DFT results

HSE06 run on AlGeSbO6 [P4_2nm] finished: calculated minimum vertical gap between the valence and conduction bands = 3.99 eV, calculated band gap with SOC = 3.99 eV
HSE06 run on LiZn2InSeS3 [P2/m] finished: calculated minimum vertical gap between the valence and conduction bands = 2.56 eV
PBEsol run on BaSr2Nb6F20 [C2/c] finished: calculated minimum vertical gap between the valence and conduction bands = 1.44 eV
HSE06 run on Zn3W3O8 [P2_13] finished: calculated minimum vertical gap between the valence and conduction bands = 2.23 eV, calculated band gap with SOC = 2.04 eV
r2SCAN+rVV10 run on Be4P2BrCl [I-42m] finished: calculated minimum vertical gap between the valence and conduction bands = 2.54 eV
HSE06 run on LuTi2O5F [Pnma] finished: calculated minimum vertical gap between the valence and conduction bands = 4.67 eV, ρ_calc = 6.12 g/cm3, energy relative to competing phases = 22 meV/atom
HSE06 run on SnO(SO4) [Pnna] finished: calculated minimum vertical gap between the valence and conduction bands = 4.74 eV, ρ_calc = 3.33 g/cm3
HSEsol run on PbAl2Se2S2 [Cccm] finished: calculated minimum vertical gap between the valence and conduction bands = 2.96 eV, ρ_calc = 4.78 g/cm3, energy relative to competing phases = 22 meV/atom